{"formula": "molybdenum", "sg": "Im-3m", "case": "strained along the (110) plane normal, no lateral cell relaxation", "xc": "r2SCAN", "minimum acoustic wave modulus ρv_min² (15% strain in tension) [GPa]": 22.6, "minimum acoustic wave modulus ρv_min² (18% strain in tension) [GPa]": 15.3}
{"formula": "carbon", "sg": "Fd-3m", "case": "[210] tensile deformation with full transverse and shear relaxation", "xc": "r2SCAN", "minimum acoustic wave modulus ρv_min² (12.5% strain in tension) [GPa]": 285.3, "minimum acoustic wave modulus ρv_min² (17.5% strain in tension) [GPa]": 127.3}
{"formula": "wolfram", "sg": "Im-3m", "case": "[111] tensile test under a steady hydrostatic tensile preload of 2 GPa, otherwise free to deform, stress and strain zeroed after preloading", "xc": "r2SCAN", "minimum acoustic wave modulus ρv_min² (22.5% strain in tension) [GPa]": 36.5}
{"formula": "cobalt disilicide", "sg": "Fm-3m", "case": "fluorite-type structure, in uniaxial strain normal to (100), lateral lattice held", "xc": "r2SCAN", "remark": "run without spin, though a magnetic state lies lower at the highest stress; past the first instability in r2SCAN", "minimum acoustic wave modulus ρv_min² (27% strain in tension) [GPa]": 34.0, "minimum acoustic wave modulus ρv_min² (30% strain in tension) [GPa]": 39.4, "minimum acoustic wave modulus ρv_min² (33% strain in tension) [GPa]": 36.9, "minimum acoustic wave modulus ρv_min² (39% strain in tension) [GPa]": 21.2}
{"formula": "titanium disilicide", "sg": "Fddd", "case": "C54 phase, b < a < c, (011)[01-1] shear, all other stress components relaxed", "xc": "r2SCAN", "remark": "past the first instability in r2SCAN", "effective elastic constant of the slowest sound wave at shear strain γ = 21% [GPa]": 29.7}
{"formula": "nickel monoaluminide", "sg": "Pm-3m", "case": "strained along the (100) plane normal, no lateral cell relaxation", "xc": "r2SCAN", "remark": "run without spin, though a magnetic state lies lower at the highest stress", "minimum acoustic wave modulus ρv_min² (18% strain in tension) [GPa]": 21.6}
{"formula": "indium monophosphide", "sg": "F-43m", "case": "shear plane (001), shear direction [110], remaining stresses zero", "xc": "r2SCAN", "effective elastic constant of the slowest sound wave at shear strain γ = 28% [GPa]": 6.4}
{"formula": "ceric oxide", "sg": "Fm-3m", "case": "C1 fluorite lattice, fully relaxed shear along [11-2] on the (111) plane", "xc": "r2SCAN", "effective elastic constant of the slowest sound wave at shear strain γ = 17.5% [GPa]": 29.8}
{"formula": "carborundum", "sg": "P63mc", "case": "4H phase, sheared along [11-2-3] on (11-22), remaining stresses zero", "xc": "r2SCAN", "effective elastic constant of the slowest sound wave at shear strain γ = 29.8% [GPa]": 25.7}
{"formula": "titanium(III) nitride", "sg": "Fm-3m", "case": "under [111] uniaxial compressive stress", "xc": "r2SCAN", "ρv² of the softest acoustic phonon as q → 0 (compressive strain ε = 18%) [GPa]": 62.0}
{"formula": "gallium sesquioxide", "sg": "C2/m", "case": "β-Ga2O3 structure, b < c < a, β = 104°, (100)[010] shear, other stress components relaxed", "xc": "r2SCAN", "remark": "past the first instability in r2SCAN", "effective elastic constant of the slowest sound wave at shear strain γ = 15.8% [GPa]": -27.4}
{"formula": "WSi2", "sg": "I4/mmm", "case": "C11b structure, in uniaxial strain normal to (001), lateral lattice held", "xc": "r2SCAN", "minimum acoustic wave modulus ρv_min² (6% strain in tension) [GPa]": 146.4, "minimum acoustic wave modulus ρv_min² (9% strain in tension) [GPa]": 110.4}
{"formula": "ruthenium monoaluminide", "sg": "Pm-3m", "case": "[110] tensile deformation with full transverse and shear relaxation", "xc": "r2SCAN", "remark": "run without spin, though a magnetic state lies lower at the highest stress; past the first instability in r2SCAN", "minimum acoustic wave modulus ρv_min² (17.5% strain in tension) [GPa]": 26.0, "minimum acoustic wave modulus ρv_min² (20% strain in tension) [GPa]": 16.7, "minimum acoustic wave modulus ρv_min² (22.5% strain in tension) [GPa]": 8.8}
{"formula": "nickel monosilicide", "sg": "Pnma", "case": "MnP prototype, b < a < c setting, [011] tensile loading, other stresses relaxed to zero", "xc": "r2SCAN", "remark": "the structure may change to another form before the highest stress", "minimum acoustic wave modulus ρv_min² (18.8% strain in tension) [GPa]": 19.9}
{"formula": "hafnium(IV) oxide", "sg": "P21/c", "case": "baddeleyite, a < b < c, β = 100°, uniaxial strain perpendicular to (100), transverse lattice vectors fixed", "xc": "r2SCAN", "minimum acoustic wave modulus ρv_min² (6% strain in tension) [GPa]": 59.8, "minimum acoustic wave modulus ρv_min² (9% strain in tension) [GPa]": 46.6}
{"formula": "SiO2", "sg": "P3121", "case": "α-quartz structure, in compression along [0001], other stresses relaxed", "xc": "r2SCAN", "ρv² of the softest acoustic phonon as q → 0 (compressive strain ε = 10%) [GPa]": 8.4, "ρv² of the softest acoustic phonon as q → 0 (compressive strain ε = 12%) [GPa]": 0.2}
{"formula": "iridium", "sg": "Fm-3m", "case": "[111] tensile test under a steady hydrostatic tensile preload of 2 GPa, otherwise free to deform, stress and strain zeroed after preloading", "xc": "r2SCAN", "minimum acoustic wave modulus ρv_min² (5% strain in tension) [GPa]": 139.8}
{"formula": "elemental tantalum", "sg": "Im-3m", "case": "[210] tensile deformation with full transverse and shear relaxation", "xc": "r2SCAN", "minimum acoustic wave modulus ρv_min² (17.5% strain in tension) [GPa]": -1.2}
{"formula": "aluminium nitride", "sg": "P63mc", "case": "B4 structure, uniaxial strain ε_zz with z ⊥ (11-20), ε_xx = ε_yy = 0", "xc": "r2SCAN", "minimum acoustic wave modulus ρv_min² (15% strain in tension) [GPa]": 76.9, "minimum acoustic wave modulus ρv_min² (21% strain in tension) [GPa]": 51.5}
{"formula": "tantalum(III) nitride", "sg": "P-6m2", "case": "WC-type phase, preloaded to 2 GPa in hydrostatic tension, then stretched along [2-1-10], other stresses kept at their preload values, stress and strain measured from the preloaded state", "xc": "r2SCAN", "minimum acoustic wave modulus ρv_min² (20% strain in tension) [GPa]": 49.2}
{"formula": "Ru", "sg": "P63/mmc", "case": "in biaxial tension in (0001), equal strains in the plane, free along its normal", "xc": "r2SCAN", "stiffness of the softest long-wavelength acoustic mode at 10% biaxial strain [GPa]": 42.7}
{"formula": "copper", "sg": "Fm-3m", "case": "under equibiaxial tensile strain in the (110) plane, relaxed along the normal", "xc": "r2SCAN", "stiffness of the softest long-wavelength acoustic mode at 6% biaxial strain [GPa]": 3.6}